## PtPdAuIn (Pmm2), (110) surface, 9.5 Å film
PET-MAD-S 1.6 (machine-learned potential) results
surface energy: 1.07 J/m2

## Cu₂GaAl₂ (P3m1), (112̄0) surface plane, 6.2 Å film
PBEsol results
surface energy: 1.05 J/m2

## ferroelectric lithium niobate, (112̄0) surface plane, 5.1 Å film
r2SCAN+rVV10 results
surface energy: 1.20 J/m2

## TaMoN₂ (P3̄m1), (101̄0) surface plane, 7.5 Å film
PBEsol results
surface energy: 2.37 J/m2